Simulation summary

formula  theory  areal energy density of the interface [J/m2]
Rh3Se8 on β-Ga2O3(-201)  DFT (r2SCAN)  1.39
V on ZnO(10-10)  DFT (r2SCAN)  -1.05